According to PBEsol, C2 N3 Nb2 Ti3 (No. 139) has an incompressibility of 302 GPa.
At the rev-vdW-DF2 level, Br6 Ga2 Pb1 (No. 146) shows a C44 of 4.38 GPa, a Hill-averaged Poisson ratio of 0.279 and a directional harmonic mean hole mass ⟨1/m_h*⟩⁻¹ of 1.138 m_0.
According to r2SCAN, arsenic substituting for phosphorus (As_{P}) in Co1 P1 Ta4 (No. 97) (1/4 substitution) has an a-axis lattice constant of 6.131 angstrom, a unit-cell edge length c of 4.946 angstrom, an avg. dopant–NN distance (10 neighbors) of 2.620 angstrom and a lattice volume change on a per-atom basis of 0.977 %.
According to PBEsol, In substituting for Mg (site 2 of 2) in Mg3ZnO4 (C2/c) (1 in 12) has a substitution energy of 5.0 eV.